{"formula": "tetragonal Y2Pd2O5", "sg": "P4_2/m, No. 84", "case": "at the lattice parameters of Y2Co2O5", "xc": "PBEsol", "theoretical minimum direct band gap [eV]": 1.756}
{"formula": "orthorhombic ordered In0.5Al0.5P0.25As0.75", "sg": "Cmmm, No. 65", "xc": "PET-MAD-S 1.6 (machine-learned potential)", "mean atomic volume [Å^3/atom]": 20.2}